At the r2SCAN level, Sr2Mg4Ag3Zn (P-4m2) shows a 4d-projected electron count per Ag site in the occupied bands of 9.9, an occupied Ag 4d band centre relative to EF of -5.22 eV, a 3d-projected electron count per Zn site in the occupied bands of 10 and an occupied Zn 3d band centre relative to EF of -7.42 eV.